Se-site vacancy in a freestanding monolayer of the 1T polytype of SnSe<sub>2</sub> was studied in HSE06, where its highest stable charge equals 2 e and its lowest stable charge equals 0.00 e.